Al2Ge2O7 in C2/c, substitutional magnesium impurity at the aluminum site (Mg_Al); r²SCAN with HSE06 band edges; photoluminescence linewidth at 300 K for recombination of a conduction-band electron with the defect in charge state 0 0.72 eV